With r2SCAN, we obtain for orthorhombic MgPdZn (space group Cmcm) a C_abs/V of a small sphere in water (400–700 nm) of 25 μm²/μm³ and a C_abs/V of a small sphere in water (700–1350 nm) of 2.5 μm²/μm³. Calculations on rhombohedral MoRu3Y2 (space group R-3m) with r2SCAN yield a C_abs/V of a small sphere in water (400–700 nm) of 10 μm²/μm³ and a C_abs/V of a small sphere in water (700–1350 nm) of 3.8 μm²/μm³. With r2SCAN, we obtain for tetragonal Co2CrTi3 (space group P4/mmm) a C_abs/V of a small sphere in water (400–700 nm) of 7.7 μm²/μm³ and a C_abs/V of a small sphere in water (700–1350 nm) of 5.2 μm²/μm³. Calculations on hexagonal CuGe2La2Pt (space group P-6m2) with r2SCAN yield a C_abs/V of a small sphere in water (400–700 nm) of 20 μm²/μm³ and a C_abs/V of a small sphere in water (700–1350 nm) of 6.0 μm²/μm³. Calculations on tetragonal BaBiCuSb (space group P4/nmm) with r2SCAN+rVV10 yield a C_abs/V of a small sphere in water (400–700 nm) of 23 μm²/μm³ and a C_abs/V of a small sphere in water (700–1350 nm) of 3.9 μm²/μm³. With r2SCAN, we obtain for tetragonal IrSn2SrZn (space group P4/nmm) a C_abs/V of a small sphere in water (400–700 nm) of 20 μm²/μm³ and a C_abs/V of a small sphere in water (700–1350 nm) of 7.1 μm²/μm³. With r2SCAN, we obtain for tetragonal Ge2NbNi9 (space group P4/mmm) a C_abs/V of a small sphere in water (400–700 nm) of 12 μm²/μm³ and a C_abs/V of a small sphere in water (700–1350 nm) of 2.6 μm²/μm³. With r2SCAN, we obtain for monoclinic Au3Ra4 (space group C2/m) a C_abs/V of a small sphere in water (400–700 nm) of 57 μm²/μm³ and a C_abs/V of a small sphere in water (700–1350 nm) of 7.2 μm²/μm³. Calculations on monoclinic H7TaYb (space group P21/m) with r2SCAN yield a C_abs/V of a small sphere in water (400–700 nm) of 5.2 μm²/μm³ and a C_abs/V of a small sphere in water (700–1350 nm) of 6.0 μm²/μm³. Calculations on monoclinic Pd3PtSb (space group C2/m) with r2SCAN yield a C_abs/V of a small sphere in water (400–700 nm) of 19 μm²/μm³ and a C_abs/V of a small sphere in water (700–1350 nm) of 4.7 μm²/μm³. Calculations on tetragonal AsLaNRh (space group P4/nmm) with r2SCAN yield a C_abs/V of a small sphere in water (400–700 nm) of 10 μm²/μm³ and a C_abs/V of a small sphere in water (700–1350 nm) of 7.2 μm²/μm³. With r2SCAN, we obtain for orthorhombic Rh3SiZn2 (space group Cmmm) a C_abs/V of a small sphere in water (400–700 nm) of 15 μm²/μm³ and a C_abs/V of a small sphere in water (700–1350 nm) of 6.7 μm²/μm³. Calculations on YAmN2 (space group R-3m) with r2SCAN yield a C_abs/V of a small sphere in water (400–700 nm) of 16 μm²/μm³ and a C_abs/V of a small sphere in water (700–1350 nm) of 12 μm²/μm³. With r2SCAN, we obtain for Hf2In3 (space group P4/m) a C_abs/V of a small sphere in water (400–700 nm) of 11 μm²/μm³ and a C_abs/V of a small sphere in water (700–1350 nm) of 5.0 μm²/μm³. Calculations on monoclinic AgPd2Te4 (space group P2/m) with r2SCAN+rVV10 yield a C_abs/V of a small sphere in water (400–700 nm) of 23 μm²/μm³ and a C_abs/V of a small sphere in water (700–1350 nm) of 4.1 μm²/μm³. With r2SCAN, we obtain for orthorhombic Hf2Ir5Sn (space group Pbam) a C_abs/V of a small sphere in water (400–700 nm) of 7.6 μm²/μm³ and a C_abs/V of a small sphere in water (700–1350 nm) of 3.0 μm²/μm³. With r2SCAN, we obtain for orthorhombic Ag3CuSr2 (space group Fmmm) a C_abs/V of a small sphere in water (400–700 nm) of 30 μm²/μm³ and a C_abs/V of a small sphere in water (700–1350 nm) of 9.3 μm²/μm³. Calculations on Sc2RhAs2 (space group P63/mmc) with r2SCAN yield a C_abs/V of a small sphere in water (400–700 nm) of 12 μm²/μm³ and a C_abs/V of a small sphere in water (700–1350 nm) of 5.9 μm²/μm³. Calculations on Ba5AuIn4 (space group P4/mmm) with r2SCAN yield a C_abs/V of a small sphere in water (400–700 nm) of 36 μm²/μm³ and a C_abs/V of a small sphere in water (700–1350 nm) of 7.2 μm²/μm³. Calculations on orthorhombic Ag2PtSr2 (space group Cmcm) with r2SCAN yield a C_abs/V of a small sphere in water (400–700 nm) of 26 μm²/μm³ and a C_abs/V of a small sphere in water (700–1350 nm) of 9.8 μm²/μm³. Calculations on monoclinic Ag5Se5Sn (space group C2/m) with r2SCAN yield a C_abs/V of a small sphere in water (400–700 nm) of 13 μm²/μm³ and a C_abs/V of a small sphere in water (700–1350 nm) of 13 μm²/μm³. Calculations on monoclinic As4HfY2Zr (space group P2/m) with r2SCAN yield a C_abs/V of a small sphere in water (400–700 nm) of 13 μm²/μm³ and a C_abs/V of a small sphere in water (700–1350 nm) of 13 μm²/μm³. Calculations on CsCl-type HgHo with r2SCAN yield a C_abs/V of a small sphere in water (400–700 nm) of 16 μm²/μm³ and a C_abs/V of a small sphere in water (700–1350 nm) of 7.5 μm²/μm³. Calculations on tetragonal NbPt8 (space group I4/mmm) with r2SCAN yield a C_abs/V of a small sphere in water (400–700 nm) of 8.7 μm²/μm³ and a C_abs/V of a small sphere in water (700–1350 nm) of 3.3 μm²/μm³. With r2SCAN, we obtain for orthorhombic B4MoTa2Ti3 (space group Amm2) a C_abs/V of a small sphere in water (400–700 nm) of 12 μm²/μm³ and a C_abs/V of a small sphere in water (700–1350 nm) of 5.4 μm²/μm³. With r2SCAN, we obtain for monoclinic Ca4InRu (space group C2/c) a C_abs/V of a small sphere in water (400–700 nm) of 26 μm²/μm³ and a C_abs/V of a small sphere in water (700–1350 nm) of 5.9 μm²/μm³. With r2SCAN, we obtain for rhombohedral CuPt3 (space group R-3m) a C_abs/V of a small sphere in water (400–700 nm) of 14 μm²/μm³ and a C_abs/V of a small sphere in water (700–1350 nm) of 2.5 μm²/μm³. Calculations on HfZrAuC (space group R3m) with r2SCAN yield a C_abs/V of a small sphere in water (400–700 nm) of 17 μm²/μm³ and a C_abs/V of a small sphere in water (700–1350 nm) of 5.9 μm²/μm³. Calculations on rhombohedral AlNTi2 (space group R3m) with r2SCAN yield a C_abs/V of a small sphere in water (400–700 nm) of 14 μm²/μm³ and a C_abs/V of a small sphere in water (700–1350 nm) of 5.4 μm²/μm³. Calculations on BaMg2Ag2Ga2 (space group R-3m) with r2SCAN yield a C_abs/V of a small sphere in water (400–700 nm) of 21 μm²/μm³ and a C_abs/V of a small sphere in water (700–1350 nm) of 6.0 μm²/μm³. With r2SCAN, we obtain for cubic HfInMgPd (space group F-43m) a C_abs/V of a small sphere in water (400–700 nm) of 19 μm²/μm³ and a C_abs/V of a small sphere in water (700–1350 nm) of 6.9 μm²/μm³. With r2SCAN, we obtain for tetragonal AlZn3Zr12 (space group P4/mmm) a C_abs/V of a small sphere in water (400–700 nm) of 15 μm²/μm³ and a C_abs/V of a small sphere in water (700–1350 nm) of 3.8 μm²/μm³.